Simulation summary

rhombohedral Li6USe6 (R-3m) by HSE06 -> theoretical band-gap energy 1.64 eV
tetragonal MnSn2 (I4/mcm) by r2SCAN -> atomic volume 21.7 Å^3/atom
monoclinic C12H9ClN4O3 (Cc) by r²SCAN+rVV10 -> ΔE(VB1–VB2) 0.00 eV
tetragonal TiCo3Ir2Al2 (P-4m2) by r2SCAN -> average Bader charge of Ti 1.51 e, average Bader charge of Co -0.16 e, average Bader charge of Ir -2.56 e, average Bader charge of Al 2.05 e
triclinic C18H38Cl4CrO4Zn2 (P-1) by r²SCAN+rVV10 -> bulk elastic modulus 12 GPa
triclinic Li2PaMoO6 (P-1) by r2SCAN -> effective mass of holes at 7° to the b-axis 1.8 m₀, mh at 11° to the (001) plane normal 3.0 m₀, valence-band hole effective mass at an angle of 9° to the reciprocal axis a* 11 m₀
rhombohedral CaAl2As2 (R-3m) by r2SCAN -> ratio of bulk to shear moduli (K/G) 1.45, compressional wave velocity 5.94 km s⁻¹, shear wave velocity 3.56 km s⁻¹, Debye velocity 3.94 km s⁻¹, TD 411 K, minimum lattice thermal conductivity 0.89 W m-1 K-1
tetragonal Mg2Ir3PdSn4 (P-4m2) by r2SCAN -> worst-axis ρ0λ 29.0 ×10⁻¹⁶ Ω m²